PFO(ads) → PO(ads) + F(ads) on the Rh(100) surface by optB88-vdW//rev-vdW-DF2 (remark: the same calculation in rev-vdW-DF2 missed its lab check) -> barrier height from the adsorbed reactant to the transition state 0.97 eV